According to GGA-PBE, chromium(III) phosphide (CrP) (space group P6₃/mmc) has a density of states N(E) averaged over approximately EF ± 0.2 eV of 0.580 states/eV per atom and an average Fermi velocity of 3.670 10⁵ m/s.